Computed values

interfacial N dangling bond backed by three Ga, with F added, in SiO2 on the polar faces of Al0.25Ga0.75N, 1.1 Å into the Al0.25Ga0.75N from interface 2, the N face, (000-1), of Al0.25Ga0.75N against SiO2 | DFT-r2SCAN (remark: one site in one model; a lower structure may be missing; the passivant doesn't stay bonded at the defect; the defect moves or rebonds away from this site; the same calculation in HSE06 missed its lab check) | trap energy ET − EV for the -1/-2 transition, with respect to the Al0.25Ga0.75N valence band: 1.96 eV
an N dangling bond (backed by two Si and one Ga) with Se in place of the N near the interface of Si3N4 on the polar faces of Al0.25Ga0.75N, 1.3 Å into the amorphous Si3N4 from interface 1, the metal face, (0001), of Al0.25Ga0.75N against Si3N4 | HISS (remark: one site in one model; the defect moves or rebonds away from this site; the same calculation in HSE06 missed its lab check) | trap energy ET − EV for the +2/0 transition, with respect to the Al0.25Ga0.75N valence band: 1.66 eV